Calculated properties

At the DFT-r2SCAN level, Cu2AuGe (space group Pmmn) shows a magnetic moment of 0.00 μB/atom.
At the r2SCAN+U level, Fe4Mo3O15 (space group P3, no. 143) (remark: the magnetic order is undecided) shows a magnetic moment of 0.00 μB/atom.
At the r2SCAN+U level, O3V2 (space group Ibca, no. 73) shows a magnetic moment of 0.00 μB/atom.
At the DFT-r2SCAN level, Ga7Ge2 (space group I4/mmm, no. 139) shows a magnetic moment of 0.00 μB/atom.
At the DFT-r2SCAN level, B4Lu2O9 (space group Pc, no. 7) shows a magnetic moment of 0.00 μB/atom.
According to r2SCAN+U, CoGaNbO6 (space group P21/c) has a magnetic moment of 0.00 μB/atom.
At the r2SCAN+rVV10 level, Mg2Se4W (space group P-4m2, no. 115) shows a magnetic moment of 0.00 μB/atom.
At the DFT-r2SCAN level, Cu3Ru2 (space group P-3m1, no. 164) shows a magnetic moment of 0.00 μB/atom.
According to r2SCAN+U+rVV10, AsO3Ti (space group Fmm2, no. 42) has a magnetic moment of 0.00 μB/atom.
At the r2SCAN+rVV10 level, MoTe (space group Cmcm) shows a magnetic moment of 0.00 μB/atom.
At the r2SCAN+U level, CrFeO5Sr2 (space group Ima2, no. 46) shows a magnetic moment of 0.00 μB/atom.
At the DFT-r2SCAN level, FeSi-type CrSi (remark: the magnetic order is undecided) shows a magnetic moment of 0.30 μB/atom.
At the DFT-PBEsol level, CoNTi (space group P4/nmm, no. 129) (remark: the magnetic order is undecided) shows a magnetic moment of 0.52 μB/atom.
According to r2SCAN+rVV10, FO4Sn2V (space group P21/c, no. 14) (remark: the magnetic order is undecided) has a magnetic moment of 0.25 μB/atom.
At the HSEsol level, CdTe (space group Pbca, no. 61) shows a magnetic moment of 0.00 μB/atom.
According to DFT-r2SCAN, CaLa3Mg5 (space group R-3, no. 148) has a magnetic moment of 0.00 μB/atom.
According to DFT-r2SCAN, Mn3Si (space group Pm-3m, no. 221) has a magnetic moment of 0.39 μB/atom.
According to r2SCAN+rVV10, AgHf2Se4 (space group Fd-3m, no. 227) has a magnetic moment of 0.00 μB/atom.
At the DFT-r2SCAN level, H18Li4Mn3W2 (space group Imm2, no. 44) shows a magnetic moment of 0.00 μB/atom.
At the r2SCAN+rVV10 level, FMoO2 (space group P4/mbm, no. 127) shows a magnetic moment of 0.00 μB/atom.
At the DFT-r2SCAN level, AuORb3 (space group Pnma, no. 62) shows a magnetic moment of 0.00 μB/atom.
At the r2SCAN+rVV10 level, C5HB2N2 (space group R-3m, no. 166) shows a magnetic moment of 0.00 μB/atom.
According to r2SCAN+rVV10, AlBi2CoO6 (space group R3, no. 146) has a magnetic moment of 0.00 μB/atom.
At the DFT-r2SCAN level, CMnMo (space group P2/m, no. 10) shows a magnetic moment of 0.00 μB/atom.